the reaction Al(C2H5)3I* → Al(C2H5)3* + I* on Al-terminated D023-ZrAl3(110) / RPBE//rev-vdW-DF2 (remark: only an estimate, as no saddle converged) / barrier height from the adsorbed reactant to the transition state 0.67 eV
splitting of surface-bound N2H4 into 2 surface-bound NH2 fragments on the (321) face of molybdenum already carrying 9.0 CO per square nanometer, 1.11 nm² surface supercell / rev-vdW-DF2 (remark: this method missed its lab check on clean surfaces' barriers; the layer rearranges into a lower form than its reference; the layer has a lower arrangement that the search missed; counts from the reactant's rearranged layer; the search may have missed a lower arrangement of the layer) / barrier height from the adsorbed reactant to the transition state 0.43 eV
loss of one F atom from adsorbed Hf(NH3)F2 to the Hf/N-terminated HfN(100) surface, leaving Hf(NH3)F* and F* / rev-vdW-DF2 (remark: this method missed its lab check) / barrier height from the adsorbed reactant to the transition state 1.29 eV
elementary step Al(CH3)2Cl* → Al(CH3)2* + Cl* on Al3Ti(110) (Al termination) with CH3CH(CH3)O pre-adsorbed at 3.6 per nm², 1.4 nm² surface supercell / r2SCAN+rVV10//rev-vdW-DF2 (remark: the same calculation in rev-vdW-DF2 missed its lab check on clean surfaces' barriers; the layer rearranges into a higher form than its reference, and a lower one may exist; an adsorbed state may be short-lived; the saddle has no imaginary mode on a rigid slab) / barrier height from the adsorbed reactant to the transition state 0.54 eV
the reaction CH3OH* → CH3O* + H* on Ir(111) precovered with 1.9 (EtCp) per nm², 1.61 nm² cell / r2SCAN+rVV10//rev-vdW-DF2 (remark: the same calculation in rev-vdW-DF2 missed its lab check on clean surfaces' barriers) / barrier height from the adsorbed reactant to the transition state 0.59 eV / reverse activation barrier from the separately adsorbed products 0.52 eV
reaction N2H4* → 2 NH2* on Ru(10-15) precovered with 1.2 dmbd per nm², 1.69 nm² cell, dmbd: 2,3-dimethylbutadiene / rev-vdW-DF2 (remark: this method missed its lab check on clean surfaces' barriers) / barrier height from the adsorbed reactant to the transition state 0.44 eV / reverse activation barrier from the separately adsorbed products 2.99 eV
reaction Ni(acac)2* → Ni(acac)* + acac* on Al-terminated NiAl(100), acac: acetylacetonate / r2SCAN+rVV10//rev-vdW-DF2 (remark: the same calculation in rev-vdW-DF2 missed its lab check) / barrier height from the adsorbed reactant to the transition state 0.47 eV / TS energy vs. gas-phase reactant -6.56 eV
dissociation step *Ni(C2H4)Cl → *NiCl + *C2H4 on the (111) facet of Ni / r2SCAN+rVV10//rev-vdW-DF2 (remark: the same calculation in rev-vdW-DF2 missed its lab check) / barrier height from the adsorbed reactant to the transition state 0.42 eV
cyclo[CH(CH3)CH2CH2CH2CH2]* → cyclo[C(CH3)CH2CH2CH2CH2]* + H* on the Si-terminated ZrSi2(021) surface (axes c < a < b) / optB88-vdW//rev-vdW-DF2 (remark: the same calculation in rev-vdW-DF2 missed its lab check) / barrier height from the adsorbed reactant to the transition state 1.16 eV / TS energy vs. gas-phase reactant 0.55 eV
reaction H2* → 2 H* on Ni-terminated δ-Ni2Si(100) (axes b < a < c) precovered with 2.9 PF3 per nm², 1.05 nm² surface supercell / r2SCAN+rVV10//rev-vdW-DF2 (remark: the same calculation in rev-vdW-DF2 missed its lab check on clean surfaces' barriers) / barrier height from the adsorbed reactant to the transition state 0.39 eV / reverse activation barrier from the separately adsorbed products 0.39 eV / TS energy vs. gas-phase reactant -0.39 eV / ETS(covered) − ETS(clean), both relative to the gas phase -0.08 eV
H-transfer step from adsorbed CH2NCH2 to the Pt(111) surface, CH2NCH2* → CH2NCH* + H* / RPBE//rev-vdW-DF2 / barrier height from the adsorbed reactant to the transition state 0.76 eV
reaction H2* → 2 H* on Al-terminated γ-TiAl(110) precovered with 10.2 CH3 per nm², 1.37 nm² surface supercell / rev-vdW-DF2 (remark: this method missed its lab check on clean surfaces' barriers; the surface itself rearranges; the layer rearranges into a lower form than its reference; the layer has a lower arrangement that the search missed; counts from the reactant's rearranged layer; may include a further rebuilding of the surface) / barrier height from the adsorbed reactant to the transition state 1.28 eV / reverse activation barrier from the separately adsorbed products 2.74 eV
SiH3Cl* ⟶ SiH3* + Cl* on a 4.0 nm⁻² Cp-precovered, Si-terminated CoSi2(111) surface, 1.49 nm² surface supercell / r2SCAN+rVV10//rev-vdW-DF2 (remark: the same calculation in rev-vdW-DF2 missed its lab check on clean surfaces' barriers; the layer has a lower arrangement that the search missed; a structure isn't fully relaxed; a lower path, on which other bonds change too, may exist; the barrier may be too low, as DFT didn't follow the whole path) / barrier height from the adsorbed reactant to the transition state 1.57 eV / TS energy vs. gas-phase reactant 1.15 eV
reaction AlH(CH3)2* → AlH(CH3)* + CH3* on Al-terminated RuAl(100) whose surface already holds 1.9 PF3 per nm², 1.07 nm² surface supercell / RPBE//rev-vdW-DF2 (remark: it may split as it lands) / barrier height from the adsorbed reactant to the transition state 0.80 eV
the reaction NiCp(NO)* → Ni(cyclo[CCHCHCHCH])(NO)* + H* on Si-terminated NiSi2(111) precovered with 15.6 Si per nm², 1.15 nm² cell / RPBE//rev-vdW-DF2 (remark: the surface itself rearranges) / barrier height from the adsorbed reactant to the transition state 2.12 eV / TS energy vs. gas-phase reactant 2.07 eV / ETS(covered) − ETS(clean), both relative to the gas phase 0.85 eV
SiH2Cl2* → SiH2Cl* + Cl* on Ni/Si-terminated NiSi(111) with 6.9 Cl/nm² preadsorbed, 1.16 nm² surface supercell / r2SCAN+rVV10//rev-vdW-DF2 (remark: the same calculation in rev-vdW-DF2 missed its lab check on clean surfaces' barriers) / barrier height from the adsorbed reactant to the transition state 1.19 eV / TS energy vs. gas-phase reactant 0.81 eV